Computed values

DFT-PBEsol gives H4NiO2Br2 [C2/m] a mean atomic volume of 14.2 Å³/atom. DFT (r2SCAN) predicts that ScAl2CNO [R-3m] (+3% strain along the [11-20] axis, no transverse cell relaxation) has a computed minimum direct energy gap of 0.839 eV. TPSSh predicts that Ba4SbICl4 [Cm] (+0.5% uniaxial strain along [010]) has a computed minimum direct energy gap of 2.329 eV. rVV10 gives PbCl4 (lead chloride) [I-42m] (remark: without LO-TO splitting) a maximum zone-center phonon frequency (no LO-TO splitting) of 304 cm-1. DFT-PBEsol predicts that Si5C3 [R3m] has an average DOS within approximately ±0.2 eV of the Fermi level of 0.208 states/eV per atom. DFT-PBEsol gives BaYF5 [P4/mmm] (-1.5% biaxial strain in the (001) plane) (remark: without LO-TO splitting) a maximum zone-center phonon frequency (no LO-TO splitting) of 430 cm-1. DFT-PBEsol predicts that Sr2MgCrO6 [I4/m] has a mean atomic volume of 11.4 Å³/atom. BLYP predicts that Nb6MoPt [Pm-3] has a mean atomic volume of 18.4 Å³/atom.